Crystal  Space group  System  Method  Result
LiAu (lithium auride)  Pm-3m  in the LiHg lattice  WC  mean density of states in a window of roughly ±0.2 eV centred on E_F 0.223 states/eV per atom; mean Fermi velocity ⟨v_F⟩ 10.87 10⁵ m/s
CdMg3O4  Cm  -  WC  mean atomic volume 13 Å³/atom
YSc5GaN7  Cm  -  PBEsol  theoretical bandgap energy 0.2 eV
GeSiN2O  Cm  +1.5% uniaxial strain along [010]  HSE06@PBE  theoretical direct band gap 4.818 eV